Simulation summary

Task: estimate the DFT-r2SCAN result for BiCuMgS3 (P21/m) (remark: has imaginary modes).
Answer: maximum imaginary frequency in the phonon spectrum (given as negative) -26 cm-1, highest lattice vibrational frequency 351 cm-1 and zone-center wavenumber νLO of the highest longitudinal mode 351 cm-1

Q: What does r2SCAN+U give for ScTaVO6 (P42nm) (remark: has imaginary modes)?
A: The maximum imaginary frequency in the phonon spectrum (given as negative) is -86 cm-1 and the highest lattice vibrational frequency is 840 cm-1.

Task: estimate the DFT-r2SCAN result for IrMoO6 (P21/c) (remark: has imaginary modes).
Answer: maximum imaginary frequency in the phonon spectrum (given as negative) -57 cm-1

Task: estimate the DFT-r2SCAN result for trigonal IrTiScO6 (P-31c) (remark: has imaginary modes).
Answer: maximum imaginary frequency in the phonon spectrum (given as negative) -174 cm-1

Task: estimate the DFT-r2SCAN result for monoclinic V2Li5N5 (C2/m) (remark: has imaginary modes).
Answer: maximum imaginary frequency in the phonon spectrum (given as negative) -70 cm-1, highest lattice vibrational frequency 1004 cm-1 and zone-center wavenumber νLO of the highest longitudinal mode 1004 cm-1

Task: estimate the DFT-r2SCAN result for monoclinic V2SrO6 (C2/m) (remark: has imaginary modes).
Answer: maximum imaginary frequency in the phonon spectrum (given as negative) -17 cm-1, highest lattice vibrational frequency 1047 cm-1 and zone-center wavenumber νLO of the highest longitudinal mode 1047 cm-1

Q: What does r2SCAN+rVV10 give for rhombohedral OsCsCl6 (R-3m) (remark: has imaginary modes)?
A: The maximum imaginary frequency in the phonon spectrum (given as negative) is -37 cm-1 and the highest lattice vibrational frequency is 377 cm-1.

Task: estimate the DFT-r2SCAN result for Tl3(CO3)F (P63/m) (remark: has imaginary modes).
Answer: maximum imaginary frequency in the phonon spectrum (given as negative) -70 cm-1, highest lattice vibrational frequency 1430 cm-1 and zone-center wavenumber νLO of the highest longitudinal mode 1426 cm-1

Task: estimate the DFT-r2SCAN result for tetragonal Al4FeMn3 (P4/mmm) (remark: has imaginary modes).
Answer: maximum imaginary frequency in the phonon spectrum (given as negative) -79 cm-1 and highest lattice vibrational frequency 375 cm-1

Q: What does r2SCAN+rVV10 give for monoclinic Sb4As2Se3 (C2/m) (remark: has imaginary modes)?
A: The maximum imaginary frequency in the phonon spectrum (given as negative) is -71 cm-1.

Q: What does r2SCAN+U give for RbCoCrF6 (C2/m) (remark: has imaginary modes)?
A: The maximum imaginary frequency in the phonon spectrum (given as negative) is -46 cm-1, the highest lattice vibrational frequency is 643 cm-1 and the zone-center wavenumber νLO of the highest longitudinal mode is 623 cm-1.

Q: What does r2SCAN+U give for TiGeF6 (Fm-3m) (remark: has imaginary modes)?
A: The maximum imaginary frequency in the phonon spectrum (given as negative) is -151 cm-1, the highest lattice vibrational frequency is 678 cm-1 and the zone-center wavenumber νLO of the highest longitudinal mode is 668 cm-1.

Q: What does DFT-r2SCAN give for Sc5CuIn3 (P63/mcm) (remark: has imaginary modes)?
A: The maximum imaginary frequency in the phonon spectrum (given as negative) is -72 cm-1 and the highest lattice vibrational frequency is 258 cm-1.

Task: estimate the DFT-r2SCAN result for AgBiS2 (R-3m) (remark: has imaginary modes).
Answer: maximum imaginary frequency in the phonon spectrum (given as negative) -47 cm-1 and highest lattice vibrational frequency 253 cm-1

Task: estimate the r2SCAN+rVV10 result for monoclinic SiTe (Cm) (remark: has imaginary modes).
Answer: maximum imaginary frequency in the phonon spectrum (given as negative) -36 cm-1, highest lattice vibrational frequency 498 cm-1 and zone-center wavenumber νLO of the highest longitudinal mode 491 cm-1

Q: What does DFT-r2SCAN give for monoclinic TaInSr2O6 (C2/m) (remark: has imaginary modes)?
A: The maximum imaginary frequency in the phonon spectrum (given as negative) is -67 cm-1 and the highest lattice vibrational frequency is 823 cm-1.

Q: What does DFT-r2SCAN give for trigonal V2ZrSrO8 (P-3m1) (remark: has imaginary modes)?
A: The maximum imaginary frequency in the phonon spectrum (given as negative) is -68 cm-1, the highest lattice vibrational frequency is 1010 cm-1 and the zone-center wavenumber νLO of the highest longitudinal mode is 1010 cm-1.

Task: estimate the DFT-r2SCAN result for cubic Ta3AlN4 (Pm-3m) (remark: has imaginary modes).
Answer: maximum imaginary frequency in the phonon spectrum (given as negative) -307 cm-1 and highest lattice vibrational frequency 631 cm-1

Task: estimate the DFT-r2SCAN result for Mg3Sn(CO3)4 (R32) (remark: has imaginary modes).
Answer: maximum imaginary frequency in the phonon spectrum (given as negative) -63 cm-1, highest lattice vibrational frequency 1604 cm-1 and zone-center wavenumber νLO of the highest longitudinal mode 1604 cm-1

Task: estimate the DFT-r2SCAN result for orthorhombic GaInF4 (Cmcm) (remark: has imaginary modes).
Answer: maximum imaginary frequency in the phonon spectrum (given as negative) -77 cm-1, highest lattice vibrational frequency 621 cm-1 and zone-center wavenumber νLO of the highest longitudinal mode 597 cm-1

Task: estimate the r2SCAN+U result for tetragonal FeSr3SbO7 (I4mm) (remark: has imaginary modes).
Answer: maximum imaginary frequency in the phonon spectrum (given as negative) -104 cm-1, highest lattice vibrational frequency 850 cm-1 and zone-center wavenumber νLO of the highest longitudinal mode 790 cm-1

Task: estimate the DFT-r2SCAN result for triclinic TaLu3O7 (P-1) (remark: has imaginary modes).
Answer: maximum imaginary frequency in the phonon spectrum (given as negative) -46 cm-1 and highest lattice vibrational frequency 915 cm-1

Task: estimate the DFT-r2SCAN result for orthorhombic Ir2SmB2 (Fddd) (remark: has imaginary modes).
Answer: maximum imaginary frequency in the phonon spectrum (given as negative) -31 cm-1 and highest lattice vibrational frequency 826 cm-1

Task: estimate the r2SCAN+U result for monoclinic Co2Sr2O5 (Cm) (remark: has imaginary modes).
Answer: maximum imaginary frequency in the phonon spectrum (given as negative) -59 cm-1, highest lattice vibrational frequency 783 cm-1 and zone-center wavenumber νLO of the highest longitudinal mode 783 cm-1

Q: What does r2SCAN+U give for trigonal VSr3Si2O8 (P-3m1) (remark: has imaginary modes)?
A: The maximum imaginary frequency in the phonon spectrum (given as negative) is -71 cm-1, the highest lattice vibrational frequency is 1120 cm-1 and the zone-center wavenumber νLO of the highest longitudinal mode is 1114 cm-1.

Q: What does r2SCAN+U+rVV10 give for monoclinic VN2F4 (P2/m) (remark: has imaginary modes)?
A: The maximum imaginary frequency in the phonon spectrum (given as negative) is -44 cm-1 and the highest lattice vibrational frequency is 2414 cm-1.

Task: estimate the r2SCAN+U result for orthorhombic TiFeBiPbO6 (Imm2) (remark: has imaginary modes).
Answer: maximum imaginary frequency in the phonon spectrum (given as negative) -65 cm-1, highest lattice vibrational frequency 829 cm-1 and zone-center wavenumber νLO of the highest longitudinal mode 829 cm-1

Task: estimate the DFT-r2SCAN result for orthorhombic SrZnC2N4 (Cmcm) (remark: has imaginary modes).
Answer: maximum imaginary frequency in the phonon spectrum (given as negative) -43 cm-1, highest lattice vibrational frequency 2247 cm-1 and zone-center wavenumber νLO of the highest longitudinal mode 2247 cm-1

Q: What does r2SCAN+rVV10 give for orthorhombic Ca2GeSe3 (Immm) (remark: has imaginary modes)?
A: The maximum imaginary frequency in the phonon spectrum (given as negative) is -119 cm-1, the highest lattice vibrational frequency is 256 cm-1 and the zone-center wavenumber νLO of the highest longitudinal mode is 256 cm-1.

Q: What does r2SCAN+U give for SnMoF6 (C2/m) (remark: has imaginary modes)?
A: The maximum imaginary frequency in the phonon spectrum (given as negative) is -83 cm-1, the highest lattice vibrational frequency is 621 cm-1 and the zone-center wavenumber νLO of the highest longitudinal mode is 620 cm-1.

Task: estimate the r2SCAN+rVV10 result for tetragonal SnSr4Te5 (I4/mmm) (remark: has imaginary modes).
Answer: maximum imaginary frequency in the phonon spectrum (given as negative) -68 cm-1, highest lattice vibrational frequency 164 cm-1 and zone-center wavenumber νLO of the highest longitudinal mode 164 cm-1

Q: What does r2SCAN+U give for tetragonal MoFe3Sr4O12 (P4/mmm) (remark: has imaginary modes)?
A: The maximum imaginary frequency in the phonon spectrum (given as negative) is -133 cm-1 and the highest lattice vibrational frequency is 866 cm-1.